Calculated properties

Crystal	Space group	Method	Remark	Result
HfTi4N5	Immm	MACE-MPA-0 (machine-learned potential)	-	volume 10.1 Å3/atom
Si3Sb4	P63	SevenNet-0 (machine-learned potential)	without LO-TO splitting	highest Γ-point phonon frequency 347 cm-1
ordered Sn0.5Ge0.5Se	Cm	revPBE	-	volume 28.1 Å3/atom
Ti3WSe5Te3	P3m1	DFT-PBE	-	DOS within ~0.4 eV of EF 0.526 states/eV per atom